Pt3Mo in R-3m, no. 166
functional: PBEsol
average DOS within approximately ±0.2 eV of the Fermi level: 0.836 states/eV per atom
avg. Fermi velocity vF: 5.236 10⁵ m/s

ZnPt3 in P-6m2, no. 187
functional: r2SCAN+rVV10
average DOS within approximately ±0.2 eV of the Fermi level: 0.795 states/eV per atom
avg. Fermi velocity vF: 4.981 10⁵ m/s

KBaAs in P63/mmc
functional: GW (G0W0@HSE06)
theoretical Eg^dir: 1.452 eV

Ba2HfO4 in I4/mmm
functional: r2SCAN
c: 13.48 Å
D_calc: 7.390 g/cm^3
avg. NN distance rNN: 2.247 Å
average distance d_avg from Hf to the 6 nearest atoms: 2.083 Å